First-principles data

Compound  Symmetry  Case  Theory  Remark  Result
HfTaB4  P6/mmm  neutral Hf-on-Ta antisite, 54-atom cell  HSE06  -  density of states within about 0.4 eV of the Fermi level 0.182 states/eV per atom
silver thioaluminate  P3m1, no. 156  selenium at the sulfur position (4-fold site), 25% Se doping  HSE06  -  lattice constant a 3.571 Å; lattice constant c 6.929 Å; mean distance from the doped site to its 4 nearest neighbours 2.489 Å; change in volume per atom 4.044 %
HfAuIn  I4/mmm, no. 139  -  r2SCAN+SOC  -  density of states within about 0.4 eV of the Fermi level 0.293 states/eV per atom
K₂TeBr₄I₂  I4/m, no. 87  neutral iodine on the tellurium site, 36-atom cell, chemical potentials of the pure elements  LAK  doubtful: it includes the strain energy of another functional's geometry  defect formation energy 2.4 eV